Calculated properties

With DFT-PBEsol, we obtain for InCdScO4 (R3m, rhombohedral) (-3% biaxial strain in the (11-20) plane, other dimensions held) a calculated smallest direct gap of 1.418 eV.
With HSE06@PBE, we obtain for a sheet of WS2 (+1.6% uniaxial strain in its plane, at right angles to a shortest lattice vector) a calculated smallest direct gap of 2.237 eV.
With DFT (r2SCAN), we obtain for Ti2Li4SiGeO10 (P-4m2, tetragonal) a calculated smallest direct gap of 4.266 eV.
With DFT-PBEsol, we obtain for Zn2CdMgS4 (P3m1, trigonal) (+1.5% biaxial strain in the (0001) plane) a calculated smallest direct gap of 1.606 eV.